First-principles data

1. TaW3S2Se6 [Pm], neutral W-on-Se antisite (site 5 of 6), 24-atom cell, from the pure elements: r2SCAN+rVV10 energy of formation 5.73 eV